DFT results

| Compound | Space group | Theory | Electrons per atom (filled shells, Sn 5s) | Band centre from the Fermi level (filled shells, Sn 5s) [eV] | Electrons per atom (filled shells, Sn 5p) | Band centre from the Fermi level (filled shells, Sn 5p) [eV] | Electrons per atom (filled shells, Bi 6s) | Band centre from the Fermi level (filled shells, Bi 6s) [eV] |
|---|---|---|---|---|---|---|---|---|
| tetragonal intermetallic Sn8Bi | I4/mmm | r2SCAN meta-GGA | 1.7 | -6.54 | 2.3 | -3.29 | 1.9 | -10.85 |